First-principles data

Q: What does HSE06 give for Pd on Al's site in wurtzite AlN (P63mc) (in its lowest form at each charge) (remark: not checked against measurements)?
A: The formation enthalpy change ΔHf of the defect (q = +1, EF = E_VBM) at -1.5% hydrostatic volumetric strain is 104 meV, the formation enthalpy change ΔHf of the defect (q = +1, EF = E_VBM) at +1.5% hydrostatic volumetric strain is -101 meV, the formation enthalpy change of the defect in charge state +1 with -2% equibiaxial strain in the (001) plane, Fermi energy at the valence-band edge is 212 meV, the formation enthalpy change of the defect in charge state +1 with +2% equibiaxial strain in the (001) plane, Fermi energy at the valence-band edge is -221 meV, the formation enthalpy change of the defect in charge state +1 with uniaxial loading along [100] to -1% strain, preferred orientation, Fermi energy at the valence-band edge is 32 meV and the formation enthalpy change of the defect in charge state +1 with uniaxial loading along [100] to +1% strain, preferred orientation, Fermi energy at the valence-band edge is -38 meV.

Q: What does rev-vdW-DF2//r2SCAN+rVV10 give for NH2 on the pristine trigonal α-quartz SiO2 (0001) surface closed by siloxane bridges (not dissociated, surface concentration 0.70E14 cm-2) (remark: not checked against measurements)?
A: The adsorbate binding energy Eb (more negative = stronger binding) is -0.15 eV.

Q: What does r2SCAN + spin-orbit coupling + Boltzmann transport with a constant mean free path give for ThCr2Si2-type Ir2YSi2 (DFT-r2SCAN optimised crystal structure) (remark: the same calculation in r2SCAN missed its lab check)?
A: The Hall carrier density at 295 K from the absolute value of the average Hall coefficient is 1.74 ×10²² cm⁻³ and the Hall mobility at 295 K normalized to a 1 nm mean free path is 2.08 cm²/Vs.

Q: What does RPBE//rev-vdW-DF2 give for the reaction SiHOC(CF3)(CHC(CF3)(O))* → hfac* + SiH* on Ir(211) (hfac: hexafluoroacetylacetonate) (remark: not checked against measurements)?
A: The ΔE of reaction with adsorbates at infinite separation is -0.99 eV.

Q: What does r2SCAN+rVV10 give for the reaction PH3(g) → PH2* + H* (dissociative adsorption) at two neighbouring atoms of a step's edge (bare C and bare C) on otherwise H-terminated 4H-SiC(0001) with bilayer steps (cell cross-section 2.62 nm² parallel to the surface) (remark: not checked against measurements)?
A: The pre-reaction adsorption energy, negative when bound is -1.46 eV and the reaction energy from separated reactants to product is -3.41 eV.

Task: estimate the r2SCAN result for an excess fluorine atom in a-WSi2 (one supercell, highest-energy transition state of the easiest percolating path, with Si atoms at 1.69, 2.31 and 2.60 Å) (remark: a learned potential made the glass).
Answer: q_Bader(F) -0.94 e, approximate partial volume of F 10.8 Å3 and largest displacement of any host atom (here Si) 1.29 Å

Q: What does HSE06 ΔSCF on r2SCAN geometries give for antisite In on the As sublattice in CuAu-type GaInAs2 (In and Ga in alternate (001) planes (the real alloy is mostly random), charge 0, atom: Ga with 3 As at 2.46 to 2.48 Å and 1 In at 2.53 Å, 2.5 Å from the defect) (remark: such values missed their lab check, which had only other elements; one k-point can split like atoms by about 0.3 eV)?
A: The ΔEB(Ga 2p) relative to the perfect crystal is -0.54 eV.

Task: estimate the r2SCAN result for the complex formed by Ti replacing Si and H at an interstitial site in beta-Si3N4 (charge -2, Cs symmetry, local vibrational mode: the 3rd highest of 7).
Answer: harmonic ¹⁴N → ¹⁵N isotope shift for an N atom 2.12 Å from the defect H atom -1.3 cm^-1

Task: estimate the r2SCAN+rVV10 result for an MFM capacitor at 0 V (ferroelectric: Pca21 Hf0.5Zr0.5O2 (001), both electrodes: Si-terminated CoSi2 (001)) (16 cation layers thick, ordered alloy, fluorite-type CoSi2 strained to match the film, abrupt interfaces, single domain, polarization referenced to cubic fluorite) (remark: not checked against measurements; the electrode is strained by up to 5.1%).
Answer: out-of-plane electric field in the film (negative when opposite to the polarization) -0.1 MV/cm

Task: estimate the PBEsol ΔSCF on HSE06 geometries result for an O atom (bonded to 2 Zr at 1.97 to 2.13 Å and 1 Hf at 2.11 Å; 5.7 Å into the amorphous Hf0.5Zr0.5O2 from the interface) in a stack of a-Hf0.5Zr0.5O2 on a-SiO2 (remark: atoms' shifts narrowly missed their lab check; one small model of the interface).
Answer: O 1s CLS vs. mean BE inside a-Hf0.5Zr0.5O2 0.32 eV, O 1s binding-energy shift in the initial-state approximation, referenced to the mean line inside the amorphous Hf0.5Zr0.5O2 layer 0.24 eV and O 1s binding-energy shift due to final-state effects (reference: average line inside the amorphous Hf0.5Zr0.5O2 film) 0.08 eV

Task: estimate the r2SCAN+rVV10 result for the reaction SnCl3* → SnCl2* + Cl* (decomposition of an adsorbed fragment; the group's Cl moves to a surface Si atom that is three or more bonds from its site, and its Sn atom bonds to a surface Si atom that is three or more bonds from its site) at the two atoms of one dimer (Si-SnCl3 and Si-Cl) on otherwise clean Si(001)-2×1 (2.36 nm² cell) (remark: the saddle covers only a later part of the step; the surface rearranged as it relaxed).
Answer: zero-point-energy correction to the energy barrier from the initial state of the path 0.00 eV

Task: estimate the PBEsol result for randomly distributed Si_Rh substitutional defects in RhSi (P2_13, cubic) (Rh-site fraction 12%, overall site fraction 6.2/100) (remark: the lattice partly rebuilt itself on relaxing; a cell changed shape, which a film might not allow; not fully relaxed).
Answer: typical Rh–Rh NN distance 2.85 Å, typical dNN(Rh→Si) 2.41 Å and typical Si–Si NN distance 2.64 Å

Q: What does r2SCAN+rVV10 give for the reaction Si-O + HF → Si-F + H-O of one molecule with one Si-O bond in MgSiO3 with an amorphous structure (at one 1.64 Å bond picked for a low transition state, with the attacked Si bonded to 4 O, and the leaving O to 1 Si and 2 Mg at angles of 125° and 141° to the bond, in the product) (remark: a learned potential made the glass; other bonds change too; the molecule splits at another bond first)?
A: The partial charge of the attacked silicon from Bader analysis is 3.23 e, the partial charge (Bader) on the leaving O is -1.45 e, the Bader charge q of the F from the incoming molecule is -0.88 e and the AIM charge on the hydrogen atom being transferred is 0.61 e.

Task: estimate the HSE06 on r2SCAN geometries result for an interstitial Ga atom in phosphosilicate glass with P/Si ratio 1/8 (energetically preferred site of each cell, arithmetic mean over cells) (remark: not checked against measurements; the glass is a bond-switching model).
Answer: (3+/+) level relative to the valence band maximum 1.60 eV and (+/0) level relative to the valence band maximum 5.61 eV

Q: What does HSE06 on r2SCAN geometries give for an O atom (bonded to 1 In, 1 Ga and 1 Zn; to 1 In, 1 Ga and 2 Zn without the defect; 2.49 Å from the defect) at an O vacancy (charge +2; the missing O was bonded to 2 In and 1 Ga; nearest metals In at 2.4 Å, In at 2.5 Å, Ga at 2.9 Å, Ga at 3.0 Å and Zn at 3.1 Å) in InGaZnO4 (amorphous, low density, 5.53 g/cm³) (remark: such values missed their lab check; a learned potential made the glass)?
A: The ¹⁷O NMR quadrupolar coupling parameter C_Q is 4.58 MHz.

Q: What does optB88-vdW//r2SCAN+rVV10 give for the reaction [C2H3O2]* + Ru(tmm)(CO)3 → [C2H3O2]Ru(tmm)(CO)2* + CO (Ru(tmm)(CO)3 = tricarbonyl(trimethylenemethane)ruthenium) at a full inhibitor layer of acetic acid (bound by AcOH → C2H3O2* + ½ H2; 5.6 per nm²), less one molecule per cell, on bare TiN(100) (1.78 nm² cell) (remark: not checked against measurements; from a constrained structure, not a true saddle; other bonds change too; the true top may be higher)?
A: The saddle-point energy relative to the isolated reactants is 0.89 eV and the energy barrier with respect to the adsorbed state is 2.04 eV.

Q: What does rev-vdW-DF2 give for MoO2 adsorbed on the Si-terminated (112) surface of tetragonal MoSi2 (remark: this method missed its lab check)?
A: The adsorption energy ΔE_ads (exothermic negative) is -6.07 eV and the formation energy E_f with respect to solid molybdenum and gaseous H2O and H2 is -1.80 eV.

Q: What does transition-state theory with Eckart tunneling on ωB97M-V//ωB97X-D3(BJ) give for the gas-phase reaction MoH2Cp2 + SiH3OH → MoH(OSiH3)Cp2 + H2 (second reactant: a molecular model of a lone silanol, in its smallest model; surface modeled: silica) (remark: not checked against measurements)?
A: The base-10 logarithm of the limiting high-pressure rate constant k∞ in cm³ molecule⁻¹ s⁻¹ at 100 °C is -39.7, the base-10 logarithm of the limiting high-pressure rate constant k∞ in cm³ molecule⁻¹ s⁻¹ at 200 °C is -34.4, the base-10 logarithm of the limiting high-pressure rate constant k∞ in cm³ molecule⁻¹ s⁻¹ at 300 °C is -30.8 and the base-10 logarithm of the limiting high-pressure rate constant k∞ in cm³ molecule⁻¹ s⁻¹ at 400 °C is -28.3.

Task: estimate the LAK on r2SCAN geometries result for an In atom (bonded to 5 O; 2.68 Å from the defect) at interstitial H (charge -1; as H on metal; nearest metals In at 1.8 Å, In at 2.6 Å, In at 2.7 Å, In at 3.0 Å and In at 3.1 Å) in amorphous In-Zn oxide (In:Zn = 5:1) (remark: such values missed their lab check, which had only other elements; a learned potential made the glass; usually not the lowest form at this charge).
Answer: ¹¹⁵In quadrupolar coupling constant C_Q 303 MHz

Task: estimate the LAK + Boltzmann transport with a constant mean free path result for SnAgLi2 (Fm-3m, cubic) (DFT-r2SCAN optimised crystal structure) (remark: the same calculation in r2SCAN missed its lab check; the lattice has imaginary phonons at 295 K in one or more functionals).
Answer: Hall carrier density at 295 K from the absolute value of the average Hall coefficient 6.48 ×10²² cm⁻³ and Hall mobility at 295 K normalized to a 1 nm mean free path 0.882 cm²/Vs

Q: What does r2SCAN give for C migration by the interstitial mechanism in C54 TiSi2 (Fddd) (path: the lowest for long-range travel along one line) (remark: not checked against measurements)?
A: The migration barrier is 1.01 eV.

Task: estimate the RPBE//rev-vdW-DF2 result for the reaction Mo(C6H6)(CO)3* → Mo(C6H6)(CO)2* + CO* on Mo(110) (remark: it probably has a faster way to split).
Answer: forward activation barrier from the adsorbed reactant 0.55 eV and apparent activation energy relative to the gas-phase reactant -2.12 eV

Task: estimate the r2SCAN result for interstitial Ru in zinc-blende AlAs (F-43m).
Answer: r_min(Ru–Al), charge state q = +2 2.56 Å, r_min(Ru–Al), charge state q = +1 2.52 Å and r_min(Ru–Al), charge state q = 0 2.50 Å

Q: What does HSE06 give for an aluminum–oxygen divacancy in theta-Al2O3 (C2/m, monoclinic) (charge +1, spin 1, on the Al site with 4 O at a mean 1.77 Å and the O site with 3 Al at a mean 1.83 Å, about C1 symmetry, nucleus: Al with 6 O at 1.85 to 1.99 Å, 1.89 Å from the atom with the most spin, mean of 2 alike)?
A: The ²⁷Al quadrupolar coupling constant is 3.42 MHz, the nuclear quadrupole coupling asymmetry η is 0.30, the spin density integrated over the atom's Voronoi cell is -0.005 electrons, the s-orbital spin population in the atom's PAW sphere is -0.003 electrons, the p-orbital spin population in the atom's PAW sphere is -0.005 electrons and the d contribution to the site's PAW-sphere spin magnetisation is -0.001 electrons.

Task: estimate the PBEsol on HSE06 geometries result for an O vacancy (charge 0; 3.8 Å into the amorphous SiO2 from the interface; nearest its centre are Si at 1.4 Å, Si at 1.4 Å and O at 2.4 Å) in a stack of SiO2/Si(111) stack (remark: atoms' shifts narrowly missed their lab check; one small model of the interface).
Answer: O 1s ΔBE due to the defect (initial state, single atom, r = 3.3 Å from the defect centre) 0.06 eV, Si 2p ΔBE due to the defect (initial state, single atom, r = 3.6 Å from the defect centre) 0.05 eV, Si 2p ΔBE due to the defect (initial state, single atom, r = 3.7 Å from the defect centre) 0.01 eV, O 1s ΔBE due to the defect (initial state, single atom, r = 3.8 Å from the defect centre) 0.04 eV, Si 2p ΔBE due to the defect (initial state, single atom, r = 3.8 Å from the defect centre) 0.07 eV and Si 2p ΔBE due to the defect (initial state, single atom, r = 3.9 Å from the defect centre) 0.06 eV

Task: estimate the ωB97M-V without VV10//ωB97X-D3(BJ) result for gaseous MoCl3(NMe2) (name: trichloro(dimethylamido)molybdenum) (remark: not checked against measurements).
Answer: isotropic static electronic polarizability 18.3 Å3

Q: What does ωB97M-V/SMD//B3LYP-D4 give for the second intermediate in the aqueous cleavage of the Si-O bond of Si(OSiH3)2(OH)-OSiH3 (a cluster model of SiO2) by H2O2 (keeping its O-O bond) (3 further explicit waters, etchant at 1 mol/L, associative path; at this point: adduct)?
A: The WBI(Si–O_leaving) is 0.35, the IAO-derived charge of the silicon center is 1.87 e and the charge of the departing O atom in the intrinsic atomic orbital basis is -0.84 e.

Task: estimate the PBE0-D3(BJ) result for gaseous Cu(hfac)(NCMe) (NCMe: acetonitrile, hfac: hexafluoroacetylacetonato).
Answer: electric dipole moment 9.46 D, HOMO level -6.30 eV, computed ε_LUMO − ε_HOMO 4.41 eV, vibrational zero-point energy 299.0 kJ/mol, standard molar entropy at 298 K 597 J/(mol K) and harmonic frequency of the mode with the highest IR intensity 1188 cm^-1

Q: What does harmonic transition-state theory on rev-vdW-DF2 give for the reaction IrCl(CO)3* + Si* → Ir(CO)3* + SiCl* on Si-terminated IrSi(011) (axes b < a < c) (remark: this method missed its lab check on barriers)?
A: The log10 of the forward rate coefficient in s⁻¹ per surface site at 200 °C, for unit coverages of the reactants is 5.0, the log10 of the forward rate coefficient in s⁻¹ per surface site at 300 °C, for unit coverages of the reactants is 6.4, the log10 of the forward rate coefficient in s⁻¹ per surface site at 400 °C, for unit coverages of the reactants is 7.3 and the log10(k_rev/s⁻¹) at 300 °C, per site at unit coverages is 1.4.

Q: What does r2SCAN give for V_O near the a-SiO2/a-InGaZnO4 interface (interface 2, depth 0.1 Å into a-SiO2, CN(In) = 2, CN(Si) = 1) (remark: one site in one model; shallow levels aren't counted; a nearby site is lower; a lower state of another sort isn't counted)?
A: The equilibrium trap charge state with EF at Ev of a-InGaZnO4 is 2 e and the thermodynamically stable charge state for EF at the a-InGaZnO4 CBM is 0.00 e.

Q: What does r2SCAN + T-matrix and Boltzmann transport give for Ti replacing Al in cubic AlP (charge state +1, free-carrier scattering neglected, defect concentration 1 × 10²⁰ cm⁻³) (remark: this method missed its lab check on dopants that give free carriers; the defect's scattering is probably a little low)?
A: The mean defect-induced phonon scattering rate at 1 THz is 0.16 ns⁻¹, the mean defect-induced phonon scattering rate at 1.5 THz is 0.91 ns⁻¹, the mean defect-induced phonon scattering rate at 2 THz is 3.4 ns⁻¹, the mean defect-induced phonon scattering rate at 3 THz is 45 ns⁻¹, the mean defect-induced phonon scattering rate at 4 THz is 96 ns⁻¹ and the mean defect-induced phonon scattering rate at 6 THz is 65 ns⁻¹.

Q: What does r2SCAN on r2SCAN+rVV10 geometries give for a surface O atom (bonded to Ru, and to Si of the adsorbate; 0.9 Å above the adsorbate-free surface's top heavy atom) beside reacted SiBr4 (split into Br2Si (on O and Ru) and 2 × Br (on Ru)) on Ru(0001), with a quarter layer of O in hcp hollows (2×2) (coverage 0.99 per nm²) (remark: other products may be lower)?
A: The Q_Bader of O (ground state) is -1.32 e and the net Bader charge of the core-ionized oxygen atom, core-hole charge included is -0.85 e.